According to r2SCAN with HSE06 band edges, F_{O} in cesium oxalate in P21/c, monoclinic (4e site at (0.5, 0.15, 0.77), most favorable growth conditions for the defect) (remark: further charges may be stable) has a defect formation energy E^f for a mid-gap Fermi level of 2.27 eV. At the r2SCAN with HSE06 band edges level, Sn_{i} in chalcopyrite As2BeSn (under the most favorable growth conditions for the defect) (remark: further charges may be stable) shows a defect formation energy E^f for a mid-gap Fermi level of 4.24 eV. At the r2SCAN with HSE06 band edges level, interstitial H in Zn4O(AsO4)2 in P21/c (in the growth that favours it most) shows a defect formation energy E^f for a mid-gap Fermi level of -0.15 eV. At the r2SCAN with HSE06 band edges level, V_{Sb} in RhS3Sb in Pnma, orthorhombic (under the most favorable growth conditions for the defect) (remark: further charges may be stable) shows a defect formation energy E^f for a mid-gap Fermi level of 1.01 eV.